Calculated properties

NaCaSb (Pnma); derived from the RPA on a second structure type (on r²SCAN's orbitals); absolute RPA energy difference relative to the ZrBeSi-type structure: 11 meV atom⁻¹